Calculated properties

In2BAlSb2P2 (space group P1); r²SCAN; hole eff. mass (directional harmonic avg.) 0.141 m_e
hexagonal YHBrI (space group P6₃mc, #186); SCAN+rVV10; hole eff. mass (directional harmonic avg.) 0.931 m_e
Sr2Al2Si2PN5 (space group P1); r²SCAN; hole eff. mass (directional harmonic avg.) 0.910 m_e; highest Γ-point phonon frequency of the simulation cell 967.9 cm-1; mixing enthalpy with respect to P21 SrAlSiN₃ and P21 SrAlSiP₃ 107.1 meV/atom
trigonal SrAg₂Te₂ (space group P3̄m1, #164); MS1; hole eff. mass (directional harmonic avg.) 0.217 m_e
K3Bi3TeS2Se3 (space group Cm); LDA (remark: doubtful); hole eff. mass (directional harmonic avg.) 0.966 m_e
orthorhombic Mg₂AsN₃ (space group Cmc2₁, #36); LDA; hole eff. mass (directional harmonic avg.) 1.277 m_e; polycrystalline shear modulus in the Voigt-Reuss-Hill approximation 73.31 GPa; E_VRH 188.2 GPa; Poisson's ratio from the Hill-averaged bulk and shear moduli 0.283; isotropic aggregate VP 7.884 km s⁻¹
monoclinic Ba₂Sr₂Ag₄Sb₃As (space group Cm, #8); r²SCAN (remark: doubtful: the gap is so narrow that the bands may be inverted); hole eff. mass (directional harmonic avg.) 0.081 m_e
orthorhombic Ag₂MnZrSe₄ (space group Fmm2, #42); PBEsol; hole eff. mass (directional harmonic avg.) 0.733 m_e; polycrystalline shear modulus in the Voigt-Reuss-Hill approximation 6.82 GPa; E_VRH 19.67 GPa; highest Γ-point phonon frequency of the simulation cell 259.1 cm-1; maximum spin magnetic moment on a single atom 4.119 μB; Poisson's ratio from the Hill-averaged bulk and shear moduli 0.441
CdZn5STe2Se3 (space group Cm); PBEsol; hole eff. mass (directional harmonic avg.) 0.240 m_e; polycrystalline shear modulus in the Voigt-Reuss-Hill approximation 23.86 GPa; E_VRH 62.93 GPa; highest Γ-point phonon frequency of the simulation cell 298.4 cm-1; mixing enthalpy with respect to Cm CdZn₅SSe₅ and Cm CdZn₅STe₅ 11.19 meV/atom; Poisson's ratio from the Hill-averaged bulk and shear moduli 0.319
cubic LiGaC (space group F4̄3m, #216); PBEsol; hole eff. mass (directional harmonic avg.) 0.279 m_e; polycrystalline shear modulus in the Voigt-Reuss-Hill approximation 125.2 GPa; E_VRH 283.6 GPa; stiffness matrix element C11 339.8 GPa; stiffness matrix element C12 23.17 GPa
monoclinic KNa₂TlBr₂Cl₂ (space group P2/m, #10); SCAN (remark: doubtful); hole eff. mass (directional harmonic avg.) 1.278 m_e
Li3NbO4 (space group I-42m); optB86b-vdW (remark: doubtful); hole eff. mass (directional harmonic avg.) 2.258 m_e
rhombohedral In₂Al₅P₄As₃ (space group R3m, #160); AM05; hole eff. mass (directional harmonic avg.) 0.245 m_e
rhombohedral AgNaSn₂I₆ (space group R3, #146); SCAN+rVV10; hole eff. mass (directional harmonic avg.) 0.474 m_e
trigonal ordered AlP₀.₂₅As₀.₇₅ (space group P3m1, #156); r²SCAN; hole eff. mass (directional harmonic avg.) 0.355 m_e
RbAuH3 (space group I4/mmm); optPBE-vdW; hole eff. mass (directional harmonic avg.) 0.426 m_e; polycrystalline shear modulus in the Voigt-Reuss-Hill approximation 10.05 GPa; E_VRH 24.85 GPa; stiffness matrix element C11 27.78 GPa; stiffness matrix element C12 9.34 GPa; stiffness matrix element C13 8.73 GPa